Computed values

Calculations on Cr1 O4 Re1 (Immm) (uniaxial [001] strain of +2.25%) with DFT-PBE yield a computed energy gap of 0.00 eV.